Formula	Symmetry	Case	Method	Remark	Result	expt.
Be3O2F2	P-4m2	-	r2SCAN+rVV10	-	crystallographic density Dx 2.93 g/cm^3; energy relative to competing phases 47 meV atom⁻¹; E_coh 5.92 eV atom⁻¹	-
orthorhombic FeGaO₃	-	-	DFT (r2SCAN)	-	E_form -1.87 eV atom⁻¹	-
K₆Po₂Te	Immm	-	r2SCAN+rVV10	-	calculated VBM–CBM gap 2.11 eV	-
3R-NbS₂	-	-	r2SCAN+rVV10	-	E_form -1.22 eV atom⁻¹	NbS2 (phase not stated): formation enthalpy -356 kJ/mol, or -1.23 eV/atom (298.15 K)
LiThTe2	Fm-3m	-	DFT (PBE)	-	volume per atom 27.4 Å3/atom	-
K₃InBr₃Cl	Pm-3m	-	hybrid DFT (HSE06)	-	calculated smallest direct band-gap energy Eg,dir 2.53 eV	-
Ti₃Fe₂Al₃	P4/mmm	-	DFT (PBE)	-	crystallographic density Dx 4.87 g/cm^3; E_coh 4.90 eV atom⁻¹; electronic DOS g(EF) 0.67 per eV per atom	-
HfSeS₂	P2₁/m	-	HSE06+D3	-	calculated VBM–CBM gap 1.17 eV	-
NiFeF₅	C2/m	-	DFT (r2SCAN)	-	volume per atom 11.8 Å3/atom	-
MnNb4N5	R-3m	species: N2, start: crystal	DFT (r2SCAN)	the crystal is unstable	average E_des (full N₂ desorption) 4.72 eV per molecule	-
ScGeBO₅	C2/c	-	DFT (r2SCAN)	-	net magnetization 0.00 μ_B/atom	-
MnNi3Be4	I4/mmm	-	r2SCAN+rVV10	-	largest local moment 2.95 μB; volume magnetization μ0M 0.40 T; absolute spin polarisation at the Fermi level 16 %; energy advantage of parallel spin alignment over the best alternative arrangement 81 meV per magnetic atom	-
CoTcO3	Fddd	-	r2SCAN+U	-	net magnetization 0.00 μ_B/atom	-
LaTaO₃(TeO₃)	P2₁/m	-	DFT (PBE)	-	E_form -2.43 eV atom⁻¹	-
MgSc₂Se₄ spinel	-	-	DFT (r2SCAN)	-	volume per atom 24.9 Å3/atom	-
gray antimony (Sb)	-	-	r2SCAN+rVV10	-	crystallographic density Dx 6.59 g/cm^3; energy relative to competing phases 0 meV atom⁻¹; E_coh 2.80 eV atom⁻¹; electronic DOS g(EF) 0.07 per eV per atom	density 6691 kg/m³, or 6.691 g/cm³ (293 K), cohesive energy 265 kJ/mol, or 2.75 eV per atom (0 K)